| Crystal | System | Theory | Remark | Result |
|---|---|---|---|---|
| OH-terminated 4H-SiC(0001) (one OH per surface Si atom) | band of the Si-O stretch of OH bonded to Hf and Si (2 modes per cell) at the reacting site after the step O-H* + Hf(NMe2)4 → O-Hf(NMe2)3* + HNMe2, lateral cell size 1.0 nm² | rev-vdW-DF2 | an idealized termination; the product may have lower forms | average length of the stretching bonds 1.709 Å |
| wurtzite OZn | (In(Zn) + Ag(Zn)) complex, charge +1, spin 1/2, about C1 symmetry, nucleus: Ag with 4 O at 2.06 to 2.38 Å, part of the defect and with the most spin | PBEsol on HSE06 geometries | transition-metal guests' couplings missed their lab check; the orbital term is left out, and may be large | isotropic hyperfine coupling constant of ¹⁰⁷Ag -8.88 MHz; axial component b of the ¹⁰⁷Ag hyperfine tensor (A∥ = A_iso + 2b) 18.5 MHz |